Relaxed structures from a DFT study of these cases:
- a 2-atom Mg cluster on bare TaC(100)
- a single Mg adatom on bare TaC(100)
- a 3-atom Mg cluster on bare TaC(100)
- a 4-atom Mg cluster on bare TaC(100)
- a 5-atom Mg cluster on bare TaC(100)
- a 6-atom Mg cluster on bare TaC(100)

They can include metastable forms and reference structures, such as a clean host or a free molecule. Learned potentials proposed many of the starting structures, and made any amorphous part.

A slab (C52MgTa52), relaxed in r2SCAN+rVV10 with the first 52 atoms held:
105
Lattice="11.3545 0 0 0 11.3545 0 0 0 25.2" pbc="T T F"
C 0 0 2
Ta 2.184 0.437 2
C 4.367 0.873 2
Ta 6.551 1.31 2
C 8.734 1.747 2
Ta 10.918 2.184 2
C 1.747 2.62 2
Ta 3.93 3.057 2
C 6.114 3.494 2
Ta 8.298 3.93 2
C 10.481 4.367 2
Ta 1.31 4.804 2
C 3.494 5.24 2
Ta 5.677 5.677 2
C 7.861 6.114 2
Ta 10.044 6.551 2
C 0.873 6.987 2
Ta 3.057 7.424 2
C 5.24 7.861 2
Ta 7.424 8.298 2
C 9.608 8.734 2
Ta 0.437 9.171 2
C 2.62 9.608 2
Ta 4.804 10.044 2
C 6.987 10.481 2
Ta 9.171 10.918 2
Ta 0 0 4.227
C 2.184 0.437 4.227
Ta 4.367 0.873 4.227
C 6.551 1.31 4.227
Ta 8.734 1.747 4.227
C 10.918 2.184 4.227
Ta 1.747 2.62 4.227
C 3.93 3.057 4.227
Ta 6.114 3.494 4.227
C 8.298 3.93 4.227
Ta 10.481 4.367 4.227
C 1.31 4.804 4.227
Ta 3.494 5.24 4.227
C 5.677 5.677 4.227
Ta 7.861 6.114 4.227
C 10.044 6.551 4.227
Ta 0.873 6.987 4.227
C 3.057 7.424 4.227
Ta 5.24 7.861 4.227
C 7.424 8.298 4.227
Ta 9.608 8.734 4.227
C 0.437 9.171 4.227
Ta 2.62 9.608 4.227
C 4.804 10.044 4.227
Ta 6.987 10.481 4.227
C 9.171 10.918 4.227
Ta 2.183 0.436 6.404
Ta 6.557 1.325 6.406
Ta 10.903 2.189 6.406
Ta 3.944 3.059 6.401
Ta 1.297 4.802 6.4
Ta 5.692 5.672 6.406
Ta 10.039 6.536 6.406
Ta 3.058 7.425 6.404
Ta 7.426 8.284 6.4
Ta 0.437 9.17 6.404
Ta 4.803 10.045 6.404
Ta 9.169 10.93 6.4
C 0 0.002 6.476
C 4.368 0.874 6.476
C 8.733 1.743 6.493
C 1.745 2.62 6.477
C 6.111 3.495 6.493
Ta 8.298 3.929 6.48
C 10.484 4.365 6.494
C 3.496 5.241 6.477
C 7.862 6.116 6.494
C 0.872 6.987 6.476
C 5.241 7.86 6.476
C 9.608 8.732 6.477
C 2.62 9.608 6.474
C 6.987 10.482 6.477
Ta 0.002 0.001 8.547
Ta 4.368 0.871 8.548
Ta 1.748 2.618 8.546
Ta 3.492 5.242 8.545
Ta 0.872 6.99 8.547
Ta 5.238 7.859 8.547
Ta 9.609 8.736 8.545
Ta 2.62 9.607 8.548
Ta 6.985 10.479 8.545
Ta 8.736 1.735 8.593
Ta 6.102 3.492 8.593
Ta 10.493 4.369 8.593
Ta 7.859 6.126 8.593
C 2.183 0.436 8.72
C 6.541 1.297 8.716
C 10.931 2.174 8.716
C 3.928 3.057 8.725
C 8.298 3.93 8.683
C 1.313 4.803 8.725
C 5.664 5.687 8.716
C 10.054 6.564 8.716
C 3.058 7.425 8.72
C 7.424 8.3 8.725
C 0.437 9.17 8.72
C 4.803 10.045 8.72
C 9.171 10.915 8.725
Mg 8.296 3.93 10.865

A slab (C52MgTa52), relaxed in RPBE with the first 52 atoms held:
105
Lattice="11.3545 0 0 0 11.3545 0 0 0 25.2" pbc="T T F"
C 0 0 2
Ta 2.184 0.437 2
C 4.367 0.873 2
Ta 6.551 1.31 2
C 8.734 1.747 2
Ta 10.918 2.184 2
C 1.747 2.62 2
Ta 3.93 3.057 2
C 6.114 3.494 2
Ta 8.298 3.93 2
C 10.481 4.367 2
Ta 1.31 4.804 2
C 3.494 5.24 2
Ta 5.677 5.677 2
C 7.861 6.114 2
Ta 10.044 6.551 2
C 0.873 6.987 2
Ta 3.057 7.424 2
C 5.24 7.861 2
Ta 7.424 8.298 2
C 9.608 8.734 2
Ta 0.437 9.171 2
C 2.62 9.608 2
Ta 4.804 10.044 2
C 6.987 10.481 2
Ta 9.171 10.918 2
Ta 0 0 4.227
C 2.184 0.437 4.227
Ta 4.367 0.873 4.227
C 6.551 1.31 4.227
Ta 8.734 1.747 4.227
C 10.918 2.184 4.227
Ta 1.747 2.62 4.227
C 3.93 3.057 4.227
Ta 6.114 3.494 4.227
C 8.298 3.93 4.227
Ta 10.481 4.367 4.227
C 1.31 4.804 4.227
Ta 3.494 5.24 4.227
C 5.677 5.677 4.227
Ta 7.861 6.114 4.227
C 10.044 6.551 4.227
Ta 0.873 6.987 4.227
C 3.057 7.424 4.227
Ta 5.24 7.861 4.227
C 7.424 8.298 4.227
Ta 9.608 8.734 4.227
C 0.437 9.171 4.227
Ta 2.62 9.608 4.227
C 4.804 10.044 4.227
Ta 6.987 10.481 4.227
C 9.171 10.918 4.227
Ta 2.183 0.435 6.438
Ta 6.555 1.321 6.44
Ta 10.907 2.188 6.44
Ta 3.94 3.058 6.435
Ta 1.3 4.802 6.434
Ta 5.688 5.673 6.44
Ta 10.04 6.54 6.44
Ta 3.057 7.426 6.438
Ta 7.425 8.287 6.434
Ta 0.438 9.171 6.438
Ta 4.802 10.045 6.438
Ta 9.17 10.927 6.434
C 0 0.001 6.502
C 4.368 0.874 6.502
C 8.733 1.743 6.518
C 1.746 2.62 6.503
C 6.111 3.494 6.518
Ta 8.298 3.93 6.506
C 10.484 4.366 6.519
C 3.495 5.241 6.503
C 7.862 6.116 6.519
C 0.872 6.987 6.502
C 5.241 7.86 6.502
C 9.608 8.732 6.503
C 2.62 9.608 6.5
C 6.987 10.482 6.503
Ta 0.002 0 8.603
Ta 4.367 0.872 8.603
Ta 8.736 1.734 8.646
Ta 1.748 2.619 8.601
Ta 6.102 3.492 8.646
Ta 10.493 4.368 8.646
Ta 3.492 5.242 8.601
Ta 7.859 6.126 8.646
Ta 0.873 6.989 8.603
Ta 5.239 7.86 8.603
Ta 9.609 8.736 8.601
Ta 2.62 9.607 8.603
Ta 6.986 10.479 8.601
C 2.182 0.436 8.791
C 6.542 1.299 8.787
C 10.929 2.175 8.787
C 3.927 3.057 8.797
C 8.297 3.93 8.751
C 1.314 4.804 8.797
C 5.666 5.685 8.787
C 10.053 6.562 8.787
C 3.058 7.425 8.791
C 7.424 8.301 8.797
C 0.437 9.17 8.791
C 4.803 10.045 8.791
C 9.171 10.914 8.797
Mg 8.297 3.929 10.999

A slab (C52MgTa52), relaxed in PBEsol with the first 52 atoms held:
105
Lattice="11.3545 0 0 0 11.3545 0 0 0 25.2" pbc="T T F"
C 0 0 2
Ta 2.184 0.437 2
C 4.367 0.873 2
Ta 6.551 1.31 2
C 8.734 1.747 2
Ta 10.918 2.184 2
C 1.747 2.62 2
Ta 3.93 3.057 2
C 6.114 3.494 2
Ta 8.298 3.93 2
C 10.481 4.367 2
Ta 1.31 4.804 2
C 3.494 5.24 2
Ta 5.677 5.677 2
C 7.861 6.114 2
Ta 10.044 6.551 2
C 0.873 6.987 2
Ta 3.057 7.424 2
C 5.24 7.861 2
Ta 7.424 8.298 2
C 9.608 8.734 2
Ta 0.437 9.171 2
C 2.62 9.608 2
Ta 4.804 10.044 2
C 6.987 10.481 2
Ta 9.171 10.918 2
Ta 0 0 4.227
C 2.184 0.437 4.227
Ta 4.367 0.873 4.227
C 6.551 1.31 4.227
Ta 8.734 1.747 4.227
C 10.918 2.184 4.227
Ta 1.747 2.62 4.227
C 3.93 3.057 4.227
Ta 6.114 3.494 4.227
C 8.298 3.93 4.227
Ta 10.481 4.367 4.227
C 1.31 4.804 4.227
Ta 3.494 5.24 4.227
C 5.677 5.677 4.227
Ta 7.861 6.114 4.227
C 10.044 6.551 4.227
Ta 0.873 6.987 4.227
C 3.057 7.424 4.227
Ta 5.24 7.861 4.227
C 7.424 8.298 4.227
Ta 9.608 8.734 4.227
C 0.437 9.171 4.227
Ta 2.62 9.608 4.227
C 4.804 10.044 4.227
Ta 6.987 10.481 4.227
C 9.171 10.918 4.227
Ta 2.183 0.435 6.394
Ta 6.557 1.321 6.398
Ta 10.907 2.19 6.398
Ta 3.942 3.059 6.392
Ta 8.297 3.932 6.448
Ta 1.299 4.802 6.392
Ta 5.688 5.67 6.398
Ta 10.038 6.54 6.398
Ta 3.057 7.426 6.394
Ta 7.426 8.287 6.392
Ta 0.439 9.171 6.394
Ta 4.802 10.044 6.394
Ta 9.169 10.93 6.392
C 11.353 0.002 6.458
C 4.37 0.875 6.458
C 8.735 1.746 6.471
C 1.746 2.62 6.46
C 6.112 3.493 6.472
C 10.483 4.368 6.471
C 3.495 5.241 6.46
C 7.86 6.118 6.471
C 0.871 6.986 6.458
C 5.242 7.858 6.458
C 9.608 8.734 6.46
C 2.62 9.608 6.457
C 6.987 10.483 6.46
Ta 0.002 0.002 8.523
Ta 4.369 0.872 8.523
Ta 1.749 2.619 8.522
Ta 3.492 5.242 8.522
Ta 0.872 6.989 8.523
Ta 5.239 7.859 8.523
Ta 9.609 8.737 8.522
Ta 2.62 9.608 8.524
Ta 6.986 10.479 8.522
Ta 8.736 1.736 8.561
Ta 6.102 3.492 8.561
C 8.297 3.931 8.649
Ta 10.493 4.37 8.561
Ta 7.859 6.126 8.561
C 2.183 0.436 8.696
C 6.542 1.299 8.694
C 10.929 2.175 8.694
C 3.927 3.057 8.702
C 1.313 4.804 8.702
C 5.666 5.686 8.694
C 10.053 6.562 8.694
C 3.058 7.425 8.696
C 7.424 8.301 8.702
C 0.438 9.17 8.696
C 4.803 10.045 8.696
C 9.171 10.915 8.702
Mg 8.297 3.93 10.834

A slab (C52Mg2Ta52), relaxed in r2SCAN+rVV10 with the first 52 atoms held:
106
Lattice="11.3545 0 0 0 11.3545 0 0 0 25.2" pbc="T T F"
C 0 0 2
Ta 2.184 0.437 2
C 4.367 0.873 2
Ta 6.551 1.31 2
C 8.734 1.747 2
Ta 10.918 2.184 2
C 1.747 2.62 2
Ta 3.93 3.057 2
C 6.114 3.494 2
Ta 8.298 3.93 2
C 10.481 4.367 2
Ta 1.31 4.804 2
C 3.494 5.24 2
Ta 5.677 5.677 2
C 7.861 6.114 2
Ta 10.044 6.551 2
C 0.873 6.987 2
Ta 3.057 7.424 2
C 5.24 7.861 2
Ta 7.424 8.298 2
C 9.608 8.734 2
Ta 0.437 9.171 2
C 2.62 9.608 2
Ta 4.804 10.044 2
C 6.987 10.481 2
Ta 9.171 10.918 2
Ta 0 0 4.227
C 2.184 0.437 4.227
Ta 4.367 0.873 4.227
C 6.551 1.31 4.227
Ta 8.734 1.747 4.227
C 10.918 2.184 4.227
Ta 1.747 2.62 4.227
C 3.93 3.057 4.227
Ta 6.114 3.494 4.227
C 8.298 3.93 4.227
Ta 10.481 4.367 4.227
C 1.31 4.804 4.227
Ta 3.494 5.24 4.227
C 5.677 5.677 4.227
Ta 7.861 6.114 4.227
C 10.044 6.551 4.227
Ta 0.873 6.987 4.227
C 3.057 7.424 4.227
Ta 5.24 7.861 4.227
C 7.424 8.298 4.227
Ta 9.608 8.734 4.227
C 0.437 9.171 4.227
Ta 2.62 9.608 4.227
C 4.804 10.044 4.227
Ta 6.987 10.481 4.227
C 9.171 10.918 4.227
Ta 2.177 0.423 6.405
Ta 6.55 1.314 6.397
Ta 10.918 2.183 6.38
Ta 3.931 3.053 6.397
Ta 8.304 3.944 6.405
Ta 1.294 4.816 6.404
Ta 5.687 5.679 6.39
Ta 3.039 7.432 6.402
Ta 7.442 8.289 6.402
Ta 4.794 10.043 6.39
Ta 9.187 10.906 6.404
C 0.001 0.003 6.506
C 4.365 0.871 6.474
C 8.736 1.748 6.478
C 1.746 2.619 6.478
C 6.116 3.496 6.474
C 10.48 4.364 6.506
C 3.49 5.241 6.469
C 7.859 6.115 6.507
Ta 10.05 6.563 6.474
C 0.873 6.987 6.473
C 5.24 7.861 6.481
C 9.608 8.735 6.473
Ta 0.431 9.158 6.474
C 2.622 9.607 6.507
C 6.991 10.481 6.469
Ta 4.364 0.877 8.545
Ta 8.728 1.744 8.546
Ta 1.753 2.623 8.546
Ta 6.117 3.49 8.545
Ta 3.5 5.237 8.535
Ta 5.24 7.861 8.548
Ta 6.981 10.484 8.535
Ta 11.352 0.019 8.597
Ta 10.483 4.348 8.597
Ta 7.843 6.111 8.603
Ta 0.901 6.968 8.59
Ta 9.58 8.754 8.59
Ta 2.638 9.611 8.603
C 2.192 0.448 8.713
C 6.551 1.312 8.716
C 10.918 2.183 8.732
C 3.93 3.055 8.716
C 8.289 3.919 8.714
C 1.323 4.795 8.721
C 5.677 5.676 8.724
C 10.045 6.553 8.677
C 3.07 7.413 8.72
C 7.411 8.308 8.72
C 0.436 9.169 8.677
C 4.804 10.045 8.724
C 9.158 10.927 8.721
Mg 10.075 6.609 10.852
Mg 0.406 9.113 10.852

A slab (C52Mg2Ta52), relaxed in RPBE with the first 52 atoms held:
106
Lattice="11.3545 0 0 0 11.3545 0 0 0 25.2" pbc="T T F"
C 0 0 2
Ta 2.184 0.437 2
C 4.367 0.873 2
Ta 6.551 1.31 2
C 8.734 1.747 2
Ta 10.918 2.184 2
C 1.747 2.62 2
Ta 3.93 3.057 2
C 6.114 3.494 2
Ta 8.298 3.93 2
C 10.481 4.367 2
Ta 1.31 4.804 2
C 3.494 5.24 2
Ta 5.677 5.677 2
C 7.861 6.114 2
Ta 10.044 6.551 2
C 0.873 6.987 2
Ta 3.057 7.424 2
C 5.24 7.861 2
Ta 7.424 8.298 2
C 9.608 8.734 2
Ta 0.437 9.171 2
C 2.62 9.608 2
Ta 4.804 10.044 2
C 6.987 10.481 2
Ta 9.171 10.918 2
Ta 0 0 4.227
C 2.184 0.437 4.227
Ta 4.367 0.873 4.227
C 6.551 1.31 4.227
Ta 8.734 1.747 4.227
C 10.918 2.184 4.227
Ta 1.747 2.62 4.227
C 3.93 3.057 4.227
Ta 6.114 3.494 4.227
C 8.298 3.93 4.227
Ta 10.481 4.367 4.227
C 1.31 4.804 4.227
Ta 3.494 5.24 4.227
C 5.677 5.677 4.227
Ta 7.861 6.114 4.227
C 10.044 6.551 4.227
Ta 0.873 6.987 4.227
C 3.057 7.424 4.227
Ta 5.24 7.861 4.227
C 7.424 8.298 4.227
Ta 9.608 8.734 4.227
C 0.437 9.171 4.227
Ta 2.62 9.608 4.227
C 4.804 10.044 4.227
Ta 6.987 10.481 4.227
C 9.171 10.918 4.227
Ta 2.179 0.424 6.44
Ta 6.55 1.313 6.431
Ta 10.918 2.184 6.414
Ta 3.931 3.054 6.431
Ta 8.302 3.944 6.44
Ta 1.297 4.811 6.438
Ta 5.684 5.677 6.425
Ta 3.043 7.43 6.436
Ta 7.438 8.291 6.435
Ta 4.797 10.044 6.425
Ta 9.183 10.911 6.438
C 0 0.002 6.533
C 4.365 0.873 6.5
C 8.735 1.751 6.504
C 1.746 2.617 6.504
C 6.115 3.495 6.5
C 10.48 4.366 6.534
C 3.49 5.241 6.495
C 7.857 6.116 6.534
Ta 10.047 6.561 6.506
C 0.873 6.984 6.5
C 5.24 7.861 6.507
C 9.608 8.738 6.5
Ta 0.434 9.161 6.506
C 2.623 9.606 6.534
C 6.99 10.481 6.495
Ta 4.365 0.877 8.601
Ta 8.729 1.745 8.601
Ta 1.752 2.622 8.601
Ta 6.116 3.491 8.601
Ta 3.499 5.236 8.59
Ta 0.9 6.968 8.641
Ta 5.24 7.861 8.603
Ta 9.581 8.754 8.641
Ta 6.982 10.485 8.59
Ta 11.352 0.018 8.653
Ta 10.484 4.349 8.653
Ta 7.843 6.112 8.66
C 10.046 6.555 8.748
C 0.435 9.167 8.748
Ta 2.637 9.61 8.66
C 2.191 0.446 8.786
C 6.551 1.313 8.789
C 10.918 2.184 8.803
C 3.93 3.054 8.789
C 8.29 3.921 8.786
C 1.322 4.794 8.793
C 5.675 5.676 8.795
C 3.07 7.414 8.792
C 7.411 8.308 8.792
C 4.806 10.045 8.796
C 9.159 10.927 8.793
Mg 10.068 6.599 10.97
Mg 0.412 9.12 10.971

A slab (C52Mg2Ta52), relaxed in PBEsol with the first 52 atoms held:
106
Lattice="11.3545 0 0 0 11.3545 0 0 0 25.2" pbc="T T F"
C 0 0 2
Ta 2.184 0.437 2
C 4.367 0.873 2
Ta 6.551 1.31 2
C 8.734 1.747 2
Ta 10.918 2.184 2
C 1.747 2.62 2
Ta 3.93 3.057 2
C 6.114 3.494 2
Ta 8.298 3.93 2
C 10.481 4.367 2
Ta 1.31 4.804 2
C 3.494 5.24 2
Ta 5.677 5.677 2
C 7.861 6.114 2
Ta 10.044 6.551 2
C 0.873 6.987 2
Ta 3.057 7.424 2
C 5.24 7.861 2
Ta 7.424 8.298 2
C 9.608 8.734 2
Ta 0.437 9.171 2
C 2.62 9.608 2
Ta 4.804 10.044 2
C 6.987 10.481 2
Ta 9.171 10.918 2
Ta 0 0 4.227
C 2.184 0.437 4.227
Ta 4.367 0.873 4.227
C 6.551 1.31 4.227
Ta 8.734 1.747 4.227
C 10.918 2.184 4.227
Ta 1.747 2.62 4.227
C 3.93 3.057 4.227
Ta 6.114 3.494 4.227
C 8.298 3.93 4.227
Ta 10.481 4.367 4.227
C 1.31 4.804 4.227
Ta 3.494 5.24 4.227
C 5.677 5.677 4.227
Ta 7.861 6.114 4.227
C 10.044 6.551 4.227
Ta 0.873 6.987 4.227
C 3.057 7.424 4.227
Ta 5.24 7.861 4.227
C 7.424 8.298 4.227
Ta 9.608 8.734 4.227
C 0.437 9.171 4.227
Ta 2.62 9.608 4.227
C 4.804 10.044 4.227
Ta 6.987 10.481 4.227
C 9.171 10.918 4.227
Ta 2.179 0.424 6.398
Ta 6.55 1.314 6.39
Ta 10.918 2.184 6.378
Ta 3.931 3.054 6.391
Ta 8.302 3.943 6.398
Ta 1.296 4.812 6.397
Ta 5.684 5.678 6.386
Ta 10.047 6.564 6.448
Ta 3.041 7.43 6.395
Ta 7.44 8.292 6.395
Ta 0.433 9.158 6.448
Ta 4.797 10.044 6.386
Ta 9.185 10.91 6.397
C 0.001 0.001 6.482
C 4.365 0.872 6.458
C 8.735 1.75 6.461
C 1.746 2.617 6.461
C 6.116 3.495 6.458
C 10.48 4.367 6.482
C 3.49 5.241 6.455
C 7.857 6.116 6.482
C 0.873 6.983 6.454
C 5.24 7.861 6.463
C 9.608 8.739 6.454
C 2.623 9.606 6.482
C 6.991 10.48 6.455
Ta 4.364 0.876 8.524
Ta 8.729 1.745 8.524
Ta 1.752 2.622 8.524
Ta 6.116 3.491 8.524
Ta 3.499 5.238 8.516
Ta 5.24 7.861 8.525
Ta 6.982 10.484 8.516
Ta 11.351 0.019 8.563
Ta 10.484 4.348 8.563
Ta 7.843 6.112 8.569
Ta 0.9 6.968 8.556
Ta 9.581 8.754 8.556
Ta 2.638 9.61 8.569
C 2.191 0.446 8.694
C 6.551 1.313 8.695
C 10.918 2.184 8.707
C 3.93 3.054 8.696
C 8.29 3.921 8.694
C 1.321 4.795 8.701
C 5.676 5.676 8.701
C 10.044 6.553 8.654
C 3.069 7.414 8.7
C 7.412 8.307 8.7
C 0.436 9.168 8.654
C 4.805 10.046 8.701
C 9.159 10.927 8.701
Mg 10.076 6.612 10.825
Mg 0.405 9.109 10.825

A slab (C52Mg3Ta52), relaxed in r2SCAN+rVV10 with the first 52 atoms held:
107
Lattice="11.3545 0 0 0 11.3545 0 0 0 25.2" pbc="T T F"
C 0 0 2
Ta 2.184 0.437 2
C 4.367 0.873 2
Ta 6.551 1.31 2
C 8.734 1.747 2
Ta 10.918 2.184 2
C 1.747 2.62 2
Ta 3.93 3.057 2
C 6.114 3.494 2
Ta 8.298 3.93 2
C 10.481 4.367 2
Ta 1.31 4.804 2
C 3.494 5.24 2
Ta 5.677 5.677 2
C 7.861 6.114 2
Ta 10.044 6.551 2
C 0.873 6.987 2
Ta 3.057 7.424 2
C 5.24 7.861 2
Ta 7.424 8.298 2
C 9.608 8.734 2
Ta 0.437 9.171 2
C 2.62 9.608 2
Ta 4.804 10.044 2
C 6.987 10.481 2
Ta 9.171 10.918 2
Ta 0 0 4.227
C 2.184 0.437 4.227
Ta 4.367 0.873 4.227
C 6.551 1.31 4.227
Ta 8.734 1.747 4.227
C 10.918 2.184 4.227
Ta 1.747 2.62 4.227
C 3.93 3.057 4.227
Ta 6.114 3.494 4.227
C 8.298 3.93 4.227
Ta 10.481 4.367 4.227
C 1.31 4.804 4.227
Ta 3.494 5.24 4.227
C 5.677 5.677 4.227
Ta 7.861 6.114 4.227
C 10.044 6.551 4.227
Ta 0.873 6.987 4.227
C 3.057 7.424 4.227
Ta 5.24 7.861 4.227
C 7.424 8.298 4.227
Ta 9.608 8.734 4.227
C 0.437 9.171 4.227
Ta 2.62 9.608 4.227
C 4.804 10.044 4.227
Ta 6.987 10.481 4.227
C 9.171 10.918 4.227
Ta 2.199 0.429 6.397
Ta 10.903 2.191 6.397
Ta 3.952 3.044 6.405
Ta 1.299 4.804 6.386
Ta 5.69 5.675 6.392
Ta 10.037 6.535 6.398
Ta 3.065 7.439 6.398
Ta 7.412 8.3 6.391
Ta 0.448 9.17 6.386
Ta 9.15 10.931 6.405
C 0 0 6.472
C 4.368 0.876 6.48
Ta 6.551 1.31 6.473
C 8.734 1.744 6.48
C 1.748 2.62 6.472
C 6.114 3.492 6.479
Ta 8.288 3.914 6.477
C 10.482 4.365 6.505
C 3.496 5.244 6.47
C 7.86 6.116 6.506
C 0.873 6.987 6.474
C 5.242 7.859 6.506
C 9.606 8.731 6.47
C 2.62 9.61 6.505
Ta 4.813 10.06 6.477
C 6.987 10.482 6.479
Ta 1.74 2.622 8.539
Ta 3.48 5.243 8.535
Ta 0.874 6.987 8.542
Ta 9.621 8.732 8.534
Ta 0.007 11.352 8.539
Ta 4.339 0.895 8.598
Ta 8.762 1.725 8.598
Ta 6.084 3.515 8.595
Ta 10.496 4.372 8.595
Ta 7.861 6.135 8.594
Ta 5.24 7.84 8.594
Ta 2.605 9.603 8.595
Ta 7.018 10.46 8.595
C 2.172 0.447 8.717
C 6.551 1.31 8.67
C 10.93 2.173 8.717
C 3.915 3.07 8.723
C 8.296 3.924 8.681
C 1.308 4.807 8.722
C 5.663 5.685 8.725
C 10.052 6.559 8.71
C 3.05 7.416 8.71
C 7.439 8.29 8.726
C 0.439 9.168 8.722
C 4.806 10.051 8.681
C 9.187 10.905 8.723
Mg 6.551 1.31 10.871
Mg 8.232 3.834 10.854
Mg 4.87 10.141 10.854

A slab (C52Mg3Ta52), relaxed in RPBE with the first 52 atoms held:
107
Lattice="11.3545 0 0 0 11.3545 0 0 0 25.2" pbc="T T F"
C 0 0 2
Ta 2.184 0.437 2
C 4.367 0.873 2
Ta 6.551 1.31 2
C 8.734 1.747 2
Ta 10.918 2.184 2
C 1.747 2.62 2
Ta 3.93 3.057 2
C 6.114 3.494 2
Ta 8.298 3.93 2
C 10.481 4.367 2
Ta 1.31 4.804 2
C 3.494 5.24 2
Ta 5.677 5.677 2
C 7.861 6.114 2
Ta 10.044 6.551 2
C 0.873 6.987 2
Ta 3.057 7.424 2
C 5.24 7.861 2
Ta 7.424 8.298 2
C 9.608 8.734 2
Ta 0.437 9.171 2
C 2.62 9.608 2
Ta 4.804 10.044 2
C 6.987 10.481 2
Ta 9.171 10.918 2
Ta 0 0 4.227
C 2.184 0.437 4.227
Ta 4.367 0.873 4.227
C 6.551 1.31 4.227
Ta 8.734 1.747 4.227
C 10.918 2.184 4.227
Ta 1.747 2.62 4.227
C 3.93 3.057 4.227
Ta 6.114 3.494 4.227
C 8.298 3.93 4.227
Ta 10.481 4.367 4.227
C 1.31 4.804 4.227
Ta 3.494 5.24 4.227
C 5.677 5.677 4.227
Ta 7.861 6.114 4.227
C 10.044 6.551 4.227
Ta 0.873 6.987 4.227
C 3.057 7.424 4.227
Ta 5.24 7.861 4.227
C 7.424 8.298 4.227
Ta 9.608 8.734 4.227
C 0.437 9.171 4.227
Ta 2.62 9.608 4.227
C 4.804 10.044 4.227
Ta 6.987 10.481 4.227
C 9.171 10.918 4.227
Ta 2.196 0.431 6.43
Ta 10.905 2.189 6.43
Ta 3.946 3.049 6.438
Ta 1.302 4.806 6.419
Ta 5.687 5.677 6.425
Ta 10.038 6.536 6.431
Ta 3.063 7.439 6.431
Ta 7.414 8.298 6.425
Ta 0.445 9.17 6.419
Ta 9.155 10.926 6.437
C 0 0 6.499
C 4.366 0.88 6.509
Ta 6.55 1.31 6.507
C 8.734 1.741 6.509
C 1.746 2.62 6.499
C 6.113 3.495 6.506
Ta 8.29 3.914 6.509
C 10.483 4.365 6.532
C 3.495 5.246 6.496
C 7.86 6.113 6.533
C 0.873 6.988 6.5
C 5.241 7.862 6.534
C 9.606 8.729 6.496
C 2.618 9.61 6.532
Ta 4.81 10.061 6.509
C 6.988 10.48 6.506
Ta 1.74 2.623 8.593
Ta 6.083 3.514 8.648
Ta 3.481 5.244 8.589
Ta 0.873 6.987 8.598
Ta 9.62 8.731 8.589
Ta 7.018 10.461 8.648
Ta 0.006 11.351 8.593
Ta 4.339 0.897 8.653
C 6.55 1.31 8.743
Ta 8.762 1.723 8.653
C 8.295 3.922 8.749
Ta 10.496 4.371 8.652
Ta 7.86 6.132 8.651
Ta 5.241 7.842 8.651
Ta 2.605 9.604 8.652
C 4.806 10.053 8.749
C 2.172 0.447 8.787
C 10.929 2.173 8.787
C 3.914 3.07 8.792
C 1.309 4.808 8.79
C 5.664 5.684 8.796
C 10.05 6.557 8.78
C 3.051 7.418 8.78
C 7.436 8.29 8.796
C 0.437 9.167 8.79
C 9.187 10.905 8.792
Mg 6.55 1.31 10.988
Mg 8.235 3.835 10.968
Mg 4.865 10.138 10.968

A slab (C52Mg3Ta52), relaxed in PBEsol with the first 52 atoms held:
107
Lattice="11.3545 0 0 0 11.3545 0 0 0 25.2" pbc="T T F"
C 0 0 2
Ta 2.184 0.437 2
C 4.367 0.873 2
Ta 6.551 1.31 2
C 8.734 1.747 2
Ta 10.918 2.184 2
C 1.747 2.62 2
Ta 3.93 3.057 2
C 6.114 3.494 2
Ta 8.298 3.93 2
C 10.481 4.367 2
Ta 1.31 4.804 2
C 3.494 5.24 2
Ta 5.677 5.677 2
C 7.861 6.114 2
Ta 10.044 6.551 2
C 0.873 6.987 2
Ta 3.057 7.424 2
C 5.24 7.861 2
Ta 7.424 8.298 2
C 9.608 8.734 2
Ta 0.437 9.171 2
C 2.62 9.608 2
Ta 4.804 10.044 2
C 6.987 10.481 2
Ta 9.171 10.918 2
Ta 0 0 4.227
C 2.184 0.437 4.227
Ta 4.367 0.873 4.227
C 6.551 1.31 4.227
Ta 8.734 1.747 4.227
C 10.918 2.184 4.227
Ta 1.747 2.62 4.227
C 3.93 3.057 4.227
Ta 6.114 3.494 4.227
C 8.298 3.93 4.227
Ta 10.481 4.367 4.227
C 1.31 4.804 4.227
Ta 3.494 5.24 4.227
C 5.677 5.677 4.227
Ta 7.861 6.114 4.227
C 10.044 6.551 4.227
Ta 0.873 6.987 4.227
C 3.057 7.424 4.227
Ta 5.24 7.861 4.227
C 7.424 8.298 4.227
Ta 9.608 8.734 4.227
C 0.437 9.171 4.227
Ta 2.62 9.608 4.227
C 4.804 10.044 4.227
Ta 6.987 10.481 4.227
C 9.171 10.918 4.227
Ta 2.197 0.431 6.391
Ta 10.904 2.189 6.391
Ta 3.947 3.049 6.397
Ta 1.302 4.805 6.382
Ta 5.687 5.677 6.387
Ta 10.038 6.536 6.393
Ta 3.062 7.439 6.393
Ta 7.414 8.298 6.387
Ta 0.445 9.17 6.382
Ta 9.154 10.926 6.397
C 0 0.001 6.457
C 4.367 0.881 6.461
Ta 6.55 1.31 6.451
C 8.734 1.74 6.461
C 1.746 2.62 6.457
C 6.112 3.494 6.459
Ta 8.29 3.913 6.45
C 10.483 4.364 6.481
C 3.495 5.246 6.455
C 7.86 6.113 6.482
C 0.873 6.987 6.457
C 5.241 7.862 6.482
C 9.605 8.729 6.455
C 2.618 9.611 6.481
Ta 4.81 10.062 6.45
C 6.988 10.481 6.459
Ta 1.74 2.623 8.519
Ta 3.481 5.244 8.515
Ta 0.873 6.987 8.521
Ta 9.619 8.731 8.515
Ta 0.006 11.352 8.519
Ta 4.339 0.896 8.565
Ta 8.761 1.724 8.565
Ta 6.083 3.514 8.56
Ta 10.496 4.371 8.562
Ta 7.86 6.133 8.562
Ta 5.241 7.842 8.562
Ta 2.605 9.604 8.562
Ta 7.018 10.461 8.56
C 2.172 0.447 8.697
C 6.55 1.31 8.652
C 10.928 2.174 8.697
C 3.915 3.07 8.703
C 8.296 3.923 8.656
C 1.309 4.807 8.7
C 5.665 5.685 8.704
C 10.05 6.557 8.692
C 3.051 7.418 8.692
C 7.436 8.29 8.704
C 0.438 9.168 8.7
C 4.805 10.052 8.656
C 9.185 10.905 8.703
Mg 6.551 1.31 10.847
Mg 8.225 3.825 10.825
Mg 4.876 10.149 10.825
